- Hf3TiP4 in P3m1, (11-20) surface, 9.0 Å film: SevenNet-0 (machine-learned potential) surface energy γ 1.48 J/m2
- L21 ZrNi₂Sn(110) surface, 8.8 Å film: DFT-HSE06 (remark: doubtful: it includes the strain energy of another functional's geometry) surface energy γ 1.69 J/m2
- BaCa₂P₂(101̄1) surface in P3̄m1, #164, 7.2 Å film: DFT-HSE06 surface energy γ 0.47 J/m2
- Pd5Al6 in C2/m, (010) surface, 12.6 Å film: DFT-HSE06 (remark: doubtful: it includes the strain energy of another functional's geometry) surface energy γ 1.33 J/m2
- Hf₄CN₃(101̄0) surface in P3̄m1, #164, 13.6 Å film: r²SCAN+SOC (remark: doubtful: it includes the strain energy of another functional's geometry) surface energy γ 2.42 J/m2
- MgCdSSe(112̄0) surface in P3m1, #156, 6.3 Å film: DFT (LDA) (remark: doubtful: it includes the strain energy of another functional's geometry) surface energy γ 0.60 J/m2
- La2WN4 in Fddd, (001) surface, 16.4 Å film: PET-MAD-S 1.6+D3(BJ) (machine-learned potential) surface energy γ 1.27 J/m2
- Mn₃Ga₄(101̄1) surface in R3̄m, #166, 3.5 Å film: HISS (remark: doubtful: it includes the strain energy of another functional's geometry) surface energy γ 0.76 J/m2